Simulation summary

1. Mg2B in R-3m: r²SCAN plasma energy 5.86 eV, rms Fermi velocity ⟨v_F²⟩^(1/2) 8.70 ×10⁵ m/s, figure of merit ρ0λ 13.5 ×10⁻¹⁶ Ω m², smallest intraband plasma frequency 5.13 eV, highest plasma frequency ωp in any direction 6.19 eV, ρ × λ (best axis) 12.3 ×10⁻¹⁶ Ω m²
2. rhombohedral CaPd₂Au in R3̄m, No. 166: r²SCAN plasma energy 3.63 eV, rms Fermi velocity ⟨v_F²⟩^(1/2) 5.02 ×10⁵ m/s, figure of merit ρ0λ 19.9 ×10⁻¹⁶ Ω m², smallest intraband plasma frequency 3.41 eV, highest plasma frequency ωp in any direction 4.02 eV, ρ × λ (best axis) 17.7 ×10⁻¹⁶ Ω m²
3. tetragonal LaAu₂GaAl in P4/nmm, No. 129: r²SCAN plasma energy 5.03 eV, rms Fermi velocity ⟨v_F²⟩^(1/2) 6.20 ×10⁵ m/s, figure of merit ρ0λ 13.1 ×10⁻¹⁶ Ω m², smallest intraband plasma frequency 4.51 eV, highest plasma frequency ωp in any direction 5.27 eV, ρ × λ (best axis) 11.8 ×10⁻¹⁶ Ω m²
4. orthorhombic Hf₃NbGa₂ in Cmmm, No. 65: r²SCAN plasma energy 3.41 eV, rms Fermi velocity ⟨v_F²⟩^(1/2) 3.53 ×10⁵ m/s, figure of merit ρ0λ 16.1 ×10⁻¹⁶ Ω m², smallest intraband plasma frequency 2.91 eV, highest plasma frequency ωp in any direction 3.90 eV, ρ × λ (best axis) 12.8 ×10⁻¹⁶ Ω m²
5. CrRu5Ga4 in P4/mmm: r²SCAN plasma energy 4.90 eV, rms Fermi velocity ⟨v_F²⟩^(1/2) 4.32 ×10⁵ m/s, figure of merit ρ0λ 11.1 ×10⁻¹⁶ Ω m², smallest intraband plasma frequency 1.80 eV, highest plasma frequency ωp in any direction 5.86 eV, ρ × λ (best axis) 7.91 ×10⁻¹⁶ Ω m²
6. tetragonal SrCaIr₂N₂ in P4̄m2, No. 115: r²SCAN plasma energy 5.69 eV, rms Fermi velocity ⟨v_F²⟩^(1/2) 9.16 ×10⁵ m/s, figure of merit ρ0λ 14.0 ×10⁻¹⁶ Ω m², smallest intraband plasma frequency 1.46 eV, highest plasma frequency ωp in any direction 6.89 eV, ρ × λ (best axis) 9.63 ×10⁻¹⁶ Ω m²
7. orthorhombic EuMn₂O₅ in Pbam, No. 55: r2SCAN+U plasma energy 0.30 eV, rms Fermi velocity ⟨v_F²⟩^(1/2) 0.53 ×10⁵ m/s, figure of merit ρ0λ 346 ×10⁻¹⁶ Ω m², smallest intraband plasma frequency 0.26 eV, highest plasma frequency ωp in any direction 0.32 eV, ρ × λ (best axis) 279 ×10⁻¹⁶ Ω m²
8. tetragonal YRu₂GeP in I4mm, No. 107: r²SCAN plasma energy 4.70 eV, rms Fermi velocity ⟨v_F²⟩^(1/2) 6.58 ×10⁵ m/s, figure of merit ρ0λ 14.9 ×10⁻¹⁶ Ω m², smallest intraband plasma frequency 3.95 eV, highest plasma frequency ωp in any direction 5.92 eV, ρ × λ (best axis) 9.56 ×10⁻¹⁶ Ω m²
9. orthorhombic Hf in Cmcm, No. 63: r²SCAN plasma energy 3.59 eV, rms Fermi velocity ⟨v_F²⟩^(1/2) 3.39 ×10⁵ m/s, figure of merit ρ0λ 13.7 ×10⁻¹⁶ Ω m², smallest intraband plasma frequency 3.31 eV, highest plasma frequency ωp in any direction 3.85 eV, ρ × λ (best axis) 11.5 ×10⁻¹⁶ Ω m²
10. tetragonal Y₄RuRh in I4₁/amd, No. 141: r²SCAN plasma energy 3.60 eV, rms Fermi velocity ⟨v_F²⟩^(1/2) 4.59 ×10⁵ m/s, figure of merit ρ0λ 18.2 ×10⁻¹⁶ Ω m², smallest intraband plasma frequency 3.53 eV, highest plasma frequency ωp in any direction 3.75 eV, ρ × λ (best axis) 17.3 ×10⁻¹⁶ Ω m²
11. rhombohedral RbMo₆Se₇ in R3̄, No. 148: r²SCAN plasma energy 0.89 eV, rms Fermi velocity ⟨v_F²⟩^(1/2) 1.32 ×10⁵ m/s, figure of merit ρ0λ 99.3 ×10⁻¹⁶ Ω m², smallest intraband plasma frequency 0.33 eV, highest plasma frequency ωp in any direction 1.06 eV, ρ × λ (best axis) 71.8 ×10⁻¹⁶ Ω m²
12. orthorhombic Y₃IrSe₂ in Fddd, No. 70: r²SCAN plasma energy 1.94 eV, rms Fermi velocity ⟨v_F²⟩^(1/2) 2.27 ×10⁵ m/s, figure of merit ρ0λ 33.4 ×10⁻¹⁶ Ω m², smallest intraband plasma frequency 1.30 eV, highest plasma frequency ωp in any direction 2.54 eV, ρ × λ (best axis) 20.8 ×10⁻¹⁶ Ω m²
13. tetragonal MgGa₄ in I4/mmm, No. 139: r²SCAN plasma energy 7.04 eV, rms Fermi velocity ⟨v_F²⟩^(1/2) 10.9 ×10⁵ m/s, figure of merit ρ0λ 11.3 ×10⁻¹⁶ Ω m², smallest intraband plasma frequency 5.00 eV, highest plasma frequency ωp in any direction 7.86 eV, ρ × λ (best axis) 9.25 ×10⁻¹⁶ Ω m²
14. tetragonal Ba₂InSn₇ in P4̄m2, No. 115: r²SCAN plasma energy 4.93 eV, rms Fermi velocity ⟨v_F²⟩^(1/2) 8.55 ×10⁵ m/s, figure of merit ρ0λ 18.4 ×10⁻¹⁶ Ω m², smallest intraband plasma frequency 1.60 eV, highest plasma frequency ωp in any direction 5.93 eV, ρ × λ (best axis) 13.0 ×10⁻¹⁶ Ω m²
15. monoclinic Pd₃Se₂ in C2/c, No. 15: r²SCAN plasma energy 3.59 eV, rms Fermi velocity ⟨v_F²⟩^(1/2) 3.47 ×10⁵ m/s, figure of merit ρ0λ 14.9 ×10⁻¹⁶ Ω m², smallest intraband plasma frequency 3.31 eV, highest plasma frequency ωp in any direction 3.82 eV, ρ × λ (best axis) 13.6 ×10⁻¹⁶ Ω m²
16. Ag14AuBi in Amm2: r²SCAN plasma energy 5.44 eV, rms Fermi velocity ⟨v_F²⟩^(1/2) 8.32 ×10⁵ m/s, figure of merit ρ0λ 15.0 ×10⁻¹⁶ Ω m², smallest intraband plasma frequency 5.37 eV, highest plasma frequency ωp in any direction 5.55 eV, ρ × λ (best axis) 14.3 ×10⁻¹⁶ Ω m²
17. orthorhombic RhIr₂Zn₈ in Immm, No. 71: r²SCAN plasma energy 4.53 eV, rms Fermi velocity ⟨v_F²⟩^(1/2) 6.31 ×10⁵ m/s, figure of merit ρ0λ 15.9 ×10⁻¹⁶ Ω m², smallest intraband plasma frequency 3.02 eV, highest plasma frequency ωp in any direction 6.07 eV, ρ × λ (best axis) 8.58 ×10⁻¹⁶ Ω m²
18. cubic Tb₄PtGa₁₂ in Im3̄m, No. 229: r²SCAN plasma energy 3.52 eV, rms Fermi velocity ⟨v_F²⟩^(1/2) 6.51 ×10⁵ m/s, figure of merit ρ0λ 27.9 ×10⁻¹⁶ Ω m²
19. orthorhombic Ba₂ZnSi in Amm2, No. 38: r²SCAN plasma energy 0.88 eV, rms Fermi velocity ⟨v_F²⟩^(1/2) 2.12 ×10⁵ m/s, figure of merit ρ0λ 151 ×10⁻¹⁶ Ω m², smallest intraband plasma frequency 0.58 eV, highest plasma frequency ωp in any direction 1.10 eV, ρ × λ (best axis) 101 ×10⁻¹⁶ Ω m²
20. tetragonal Pt₂Si: r²SCAN plasma energy 7.36 eV, rms Fermi velocity ⟨v_F²⟩^(1/2) 11.6 ×10⁵ m/s, figure of merit ρ0λ 10.9 ×10⁻¹⁶ Ω m², smallest intraband plasma frequency 6.21 eV, highest plasma frequency ωp in any direction 9.22 eV, ρ × λ (best axis) 6.42 ×10⁻¹⁶ Ω m²
21. Sr3Rh3Cu8 in Immm: r²SCAN plasma energy 2.40 eV, rms Fermi velocity ⟨v_F²⟩^(1/2) 2.79 ×10⁵ m/s, figure of merit ρ0λ 27.7 ×10⁻¹⁶ Ω m², smallest intraband plasma frequency 1.97 eV, highest plasma frequency ωp in any direction 2.80 eV, ρ × λ (best axis) 19.7 ×10⁻¹⁶ Ω m²
22. tetragonal Y₂Pd₅Ga in I4mm, No. 107: r²SCAN plasma energy 3.32 eV, rms Fermi velocity ⟨v_F²⟩^(1/2) 5.17 ×10⁵ m/s, figure of merit ρ0λ 24.6 ×10⁻¹⁶ Ω m², smallest intraband plasma frequency 2.97 eV, highest plasma frequency ωp in any direction 3.48 eV, ρ × λ (best axis) 22.4 ×10⁻¹⁶ Ω m²
23. monoclinic Ti₂Pd₈Zn in C2/m, No. 12: r²SCAN plasma energy 3.13 eV, rms Fermi velocity ⟨v_F²⟩^(1/2) 3.05 ×10⁵ m/s, figure of merit ρ0λ 16.8 ×10⁻¹⁶ Ω m², smallest intraband plasma frequency 3.01 eV, highest plasma frequency ωp in any direction 3.25 eV, ρ × λ (best axis) 15.5 ×10⁻¹⁶ Ω m²
24. tetragonal Zr₂NiPdAg₂In₂ in P4̄m2, No. 115: r²SCAN plasma energy 3.56 eV, rms Fermi velocity ⟨v_F²⟩^(1/2) 4.86 ×10⁵ m/s, figure of merit ρ0λ 19.4 ×10⁻¹⁶ Ω m², smallest intraband plasma frequency 3.44 eV, highest plasma frequency ωp in any direction 3.63 eV, ρ × λ (best axis) 18.7 ×10⁻¹⁶ Ω m²